Computed values

* intermetallic IrPd$_{8}$ (I4/mmm, No. 139): SevenNet-0 (machine-learned potential) (remark: without LO-TO splitting) ω$_{max}$(Γ) 163 1/cm
* intermetallic Mn$_{4}$RhCo$_{3}$ (I4/mmm, No. 139): DFT-PBEsol (remark: without LO-TO splitting) ω$_{max}$(Γ) 308 1/cm
* Zr$_{4}$Sn$_{2}$CN (P$\bar{3}$m1, No. 164): DFT-PBEsol (remark: without LO-TO splitting) ω$_{max}$(Γ) 580 1/cm
* Al$_{2}$NP (R3m, No. 160): MACE-MPA-0 (machine-learned potential) (remark: without LO-TO splitting) ω$_{max}$(Γ) 638 1/cm
* intermetallic Fe$_{4}$CoAl (P4/mmm, No. 123): DFT-PBEsol (remark: without LO-TO splitting) ω$_{max}$(Γ) 344 1/cm
* Pd3AuBi2Sb6 (R-3): DFT-PBEsol (remark: without LO-TO splitting) ω$_{max}$(Γ) 188 1/cm
* Sr$_{2}$ScO$_{3}$Cl (P4/nmm, No. 129): DFT-PBEsol (remark: without LO-TO splitting) ω$_{max}$(Γ) 652 1/cm
* mercury tin sulfide HgSnS (P3m1, No. 156): PET-OMAD-S (machine-learned potential) (remark: without LO-TO splitting) ω$_{max}$(Γ) 201 1/cm
* intermetallic Pt$_{6}$Zn$_{8}$Al (R$\bar{3}$, No. 148): PET-OMAD-S (machine-learned potential) (remark: without LO-TO splitting) ω$_{max}$(Γ) 344 1/cm
* intermetallic Ag$_{3}$CuAl$_{3}$ (I4mm, No. 107): MACE-MPA-0 (machine-learned potential) (remark: doubtful: it relaxed to a cell whose proportions differ from the given one's by over 8%; without LO-TO splitting) ω$_{max}$(Γ) 236 1/cm
* intermetallic Y$_{5}$Cu$_{4}$Al (P4/mmm, No. 123): PET-OMat-S (machine-learned potential) (remark: without LO-TO splitting) ω$_{max}$(Γ) 235 1/cm
* intermetallic Mo$_{6}$Ag (Fmmm, No. 69): EAM (force field) (remark: without LO-TO splitting) ω$_{max}$(Γ) 282 1/cm